At the rev-vdW-DF2 level, monoclinic AgAl2Cu (space group P2/m) (-1.2% biaxial strain in the (001) plane) shows a DOS at EF of 0.322 states/eV per atom, a mean Fermi speed of 9.224 10⁵ m/s, a strain energy per atom of 1.787 meV atom⁻¹ and a ⟨σ∥⟩ (tension positive) of -1.480 GPa.
At the DFT (PBEsol) level, SrCuNiAs2 (space group I-4m2) (-3% uniaxial strain along [100]) shows a DOS at EF of 0.398 states/eV per atom, a strain energy per atom of 5.218 meV atom⁻¹ and a uniaxial stress (tension positive) of -2.910 GPa.
At the DFT (PBE) level, trigonal Ge2PbSi (space group P3m1) (at 4.5 GPa) shows a DOS at EF of 0.211 states/eV per atom and a mean Fermi speed of 4.515 10⁵ m/s.
At the DFT-LDA level, monoclinic Ge3Pb3Sn2 (space group Pm) shows a DOS at EF of 0.151 states/eV per atom.
According to DFT-LDA, hexagonal SbSe4V (space group P-6m2) (remark: doubtful) has a DOS at EF of 0.580 states/eV per atom.
According to DFT-LDA, cubic AlRe2V (space group F-43m) (+3% uniaxial strain along [001]) has a DOS at EF of 0.912 states/eV per atom, a mean Fermi speed of 3.756 10⁵ m/s, a strain energy per atom of 4.115 meV atom⁻¹ and a uniaxial stress (tension positive) of 3.282 GPa.
According to r2SCAN+rVV10, L11 CuNi (at 6 GPa) has a DOS at EF of 0.720 states/eV per atom and a mean Fermi speed of 4.198 10⁵ m/s.
At the DFT (PBE) level, Cs2CrCl4 (space group I4/mmm) (+1% biaxial strain in the (001) plane) shows a DOS at EF of 0.127 states/eV per atom, a spin polarization near the Fermi level of 100 %, a max. atomic spin moment ms of 4.130 μB, a strain energy per atom of 0.661 meV atom⁻¹ and a ⟨σ∥⟩ (tension positive) of 0.372 GPa.
At the PBE+D3(BJ) level, CdIn2SnO4 (space group P-3m1) (remark: doubtful) shows a DOS at EF of 0.251 states/eV per atom.
At the DFT (PBE) level, cubic IrNiSi (space group F-43m) (on the lattice of CoNiSi) shows a DOS at EF of 0.694 states/eV per atom and a mean Fermi speed of 4.056 10⁵ m/s.
According to rev-vdW-DF2, HfMoSe4 (space group P-6m2) (at 6 GPa) has a DOS at EF of 0.243 states/eV per atom.
According to r2SCAN meta-GGA, diamond cubic Sn has a DOS at EF of 0.011 states/eV per atom.
According to r2SCAN meta-GGA, hexagonal Hg2ISb (space group P-6m2) (at 0.5 GPa) has a DOS at EF of 0.545 states/eV per atom and a mean Fermi speed of 6.082 10⁵ m/s.
According to DFT (PBE), orthorhombic NbSe4Ti (space group Cmmm) has a DOS at EF of 0.569 states/eV per atom.
According to DFT (PBEsol), monoclinic AsGa2N3Sb2 (space group Cm) has a DOS at EF of 0.013 states/eV per atom.
According to DFT (PBEsol), tetragonal BaCaNbO6Ti (space group P4mm) (at 15 GPa) has a DOS at EF of 0.186 states/eV per atom.
At the LAK level, RuO2 (space group I41/amd) shows a DOS at EF of 0.464 states/eV per atom.
According to DFT (PBEsol), fluorite-type CoSi2 (space group Fm-3m) has a DOS at EF of 0.343 states/eV per atom and a mean Fermi speed of 7.535 10⁵ m/s.
At the DFT (PBEsol) level, tetragonal FeMnNi2 (space group P4/mmm) (remark: not the ground state) shows a DOS at EF of 1.272 states/eV per atom, a spin polarization near the Fermi level of 36.35 % and a max. atomic spin moment ms of 2.303 μB.
At the DFT (PBEsol) level, orthorhombic CoF4Mn (space group Cmmm) (-1.6% uniaxial strain along [100]) shows a DOS at EF of 0.402 states/eV per atom, a spin polarization near the Fermi level of 100 %, a max. atomic spin moment ms of 4.476 μB, a strain energy per atom of 1.751 meV atom⁻¹ and a uniaxial stress (tension positive) of -2.249 GPa.
At the DFT-LDA level, orthorhombic AlNb2Ni (space group Pmm2) (at 8 GPa) shows a DOS at EF of 0.943 states/eV per atom and a mean Fermi speed of 2.656 10⁵ m/s.
At the rev-vdW-DF2 level, rhombohedral CdIn (space group R-3m) shows a DOS at EF of 0.419 states/eV per atom, a mean Fermi speed of 15.56 10⁵ m/s and a relative energy E_rel (reference: Cmmm structure) of -2.68 meV atom⁻¹.
At the DFT (PBE) level, trigonal S2Te2VW (space group P3m1) (+4.5% biaxial strain in the (0001) plane) shows a DOS at EF of 0.415 states/eV per atom, a spin polarization near the Fermi level of -71.63 % and a max. atomic spin moment ms of 0.947 μB.
According to DFT (PBEsol), orthorhombic O5RuW (space group Amm2) (+1.5% biaxial strain in the (100) plane, other dimensions held) has a DOS at EF of 0.228 states/eV per atom and a ⟨σ∥⟩ (tension positive) of 7.316 GPa.